DFT results

Within DFT-r2SCAN, a neutral Ge vacancy (8-fold site) in Zr₅Ge₄ (P6₃/mcm, hexagonal) (36-atom supercell) is found to have a mean outward shift of the defect site's first shell of neighbours of -0.043 Å and a largest shift of a host atom of 0.053 Å.
Within DFT-r2SCAN, a neutral Al vacancy in Pd8InAl2 (P-1) (33-atom cell) is found to have a mean outward shift of the defect site's first shell of neighbours of -0.026 Å and a largest shift of a host atom of 0.107 Å.
A neutral Cu vacancy (next to 8 Cu) in RuNiCu₉Al (P3m1, trigonal) (36-atom supercell) was studied in DFT-r2SCAN, where its mean outward shift of the defect site's first shell of neighbours equals -0.169 Å and its largest shift of a host atom equals 0.273 Å.
A neutral K vacancy in K₂RuBr₆ (C2/m, monoclinic) (36-atom supercell) was studied in DFT-r2SCAN, where its mean outward shift of the defect site's first shell of neighbours equals 0.034 Å and its largest shift of a host atom equals 0.165 Å.
Within DFT-r2SCAN, a neutral P vacancy in RbNaCuP (P21/m) (32-atom cell) is found to have a mean outward shift of the defect site's first shell of neighbours of -0.060 Å and a largest shift of a host atom of 0.364 Å.
A neutral S-on-Se antisite in ordered HgS₀.₅Se₀.₅ (P3m1, trigonal) (36-atom supercell) was studied in DFT-r2SCAN, where its mean outward shift of the defect site's first shell of neighbours equals -0.086 Å and its largest shift of a host atom equals 0.118 Å.
Within DFT-r2SCAN, a neutral Ti-on-Nb antisite (site 2 of 2) in Nb₂TiMoC₄ (I4̄m2, tetragonal) (32-atom supercell) is found to have a mean outward shift of the defect site's first shell of neighbours of -0.026 Å and a largest shift of a host atom of 0.032 Å.
A neutral Pd vacancy (site 1 of 4) in Pd5Bi2 (P-1) (28-atom cell) was studied in DFT-r2SCAN, where its mean outward shift of the defect site's first shell of neighbours equals -0.032 Å and its largest shift of a host atom equals 0.089 Å.
Within DFT-r2SCAN, a neutral Te vacancy in ScAsTe (P4/nmm, tetragonal) (24-atom supercell) is found to have a mean outward shift of the defect site's first shell of neighbours of 0.131 Å and a largest shift of a host atom of 0.143 Å.
Within DFT-r2SCAN, a neutral In-on-Ga antisite in MgInGaO4 (Imma) (28-atom cell) is found to have a mean outward shift of the defect site's first shell of neighbours of 0.145 Å and a largest shift of a host atom of 0.154 Å.
Within DFT-HSE06, a neutral Se vacancy (site 3 of 4) in Mg₂PbSnSe₄ (Pmm2, orthorhombic) (32-atom supercell) is found to have a mean outward shift of the defect site's first shell of neighbours of -0.049 Å and a largest shift of a host atom of 0.368 Å.
Within DFT-r2SCAN, a neutral O vacancy (site 6 of 7) in K₂Cu₃Ge₅O₁₄ (P1̄, triclinic) (48-atom supercell) is found to have a mean outward shift of the defect site's first shell of neighbours of -0.177 Å and a largest shift of a host atom of 0.640 Å.
A neutral Sn vacancy (5-fold site) in Y₂Pd₄GaSn₃ (P4̄m2, tetragonal) (30-atom supercell) was studied in DFT-r2SCAN, where its mean outward shift of the defect site's first shell of neighbours equals -0.596 Å and its largest shift of a host atom equals 1.416 Å.
Within DFT-r2SCAN, a neutral In vacancy in RuIn₂BiO₈ (Cmmm, orthorhombic) (24-atom supercell) is found to have a mean outward shift of the defect site's first shell of neighbours of 0.095 Å and a largest shift of a host atom of 0.210 Å.
Within DFT-r2SCAN, a neutral Ag vacancy in TaAgS₂ (P6₃/mmc, hexagonal) (32-atom supercell) is found to have a mean outward shift of the defect site's first shell of neighbours of -0.041 Å and a largest shift of a host atom of 0.041 Å.
A neutral La vacancy (8-fold site) in La5Sb3Br (P63/mcm) (36-atom cell) was studied in DFT-r2SCAN, where its mean outward shift of the defect site's first shell of neighbours equals 0.032 Å and its largest shift of a host atom equals 0.113 Å.
Within DFT-r2SCAN, a neutral P-on-Al antisite (site 2 of 3) in In₃Al₃PAs₅ (R3, rhombohedral) (24-atom supercell) is found to have a mean outward shift of the defect site's first shell of neighbours of 0.055 Å and a largest shift of a host atom of 0.111 Å.
A neutral Zn vacancy in ZnIn₂GeO₆ (C2/m, monoclinic) (40-atom supercell) was studied in DFT-r2SCAN, where its mean outward shift of the defect site's first shell of neighbours equals 0.058 Å and its largest shift of a host atom equals 0.167 Å.
Within DFT-HSE06, a neutral Si vacancy (site 2 of 4) in TiSi2C3 (Cm) (48-atom cell) is found to have a mean outward shift of the defect site's first shell of neighbours of -0.819 Å and a largest shift of a host atom of 2.402 Å.
Within DFT-r2SCAN, a neutral Rh vacancy in Ir₂RhAl₃ (P4/mmm, tetragonal) (24-atom supercell) is found to have a mean outward shift of the defect site's first shell of neighbours of -0.066 Å and a largest shift of a host atom of 0.066 Å.
A neutral Au-on-Pd antisite (site 1 of 2) in Pd3Au (I4/mmm) (32-atom cell) was studied in DFT-r2SCAN, where its mean outward shift of the defect site's first shell of neighbours equals 0.016 Å and its largest shift of a host atom equals 0.019 Å.
Within DFT-r2SCAN, a neutral Ti vacancy (next to 6 Si, 2 Ti and 4 W) in W₂TiMoSi₄ (Pmm2, orthorhombic) (32-atom supercell) is found to have a mean outward shift of the defect site's first shell of neighbours of -0.090 Å and a largest shift of a host atom of 0.194 Å.
A neutral Sc-on-Mo antisite in Sc₂MoO₆ (P4₂/mnm, tetragonal) (36-atom supercell) was studied in DFT-r2SCAN, where its mean outward shift of the defect site's first shell of neighbours equals 0.144 Å and its largest shift of a host atom equals 0.171 Å.
Within DFT-r2SCAN, a neutral Nb-on-Pt antisite (next to 12 Pt) in NbPt7 (C2/m) (32-atom cell) is found to have a mean outward shift of the defect site's first shell of neighbours of -0.028 Å and a largest shift of a host atom of 0.055 Å.